First-principles data

LaIrZn (P6̄m2, no. 187) by hybrid DFT (HSE06) (remark: doubtful: it includes the strain energy of another functional's geometry) -> enthalpy of formation -0.6 eV per atom
Li₂Mg₂SbAs (P4mm, no. 99) by DFT (r2SCAN) -> enthalpy of formation -0.7 eV per atom
SnGe₃Se₈ (C2, no. 5) by WC -> enthalpy of formation -0.2 eV per atom
NaInSnF₆ (P312, no. 149) by DFT (r2SCAN) -> enthalpy of formation -2.6 eV per atom